crystal	space group	case	method	V/N [A^3/atom]
PtCu	C2	-	GGA-PBEsol	13.4
LaRh2As2	P4/nmm	+0.75% biaxial strain parallel to (001)	r²SCAN	18.7
TiSTe	P-3m1	-	PBE+D3(BJ)	22.2
CuAu-ordered GaAs0.5Sb0.5	P-4m2	+2% biaxial strain parallel to (001)	GGA-PBEsol	26.3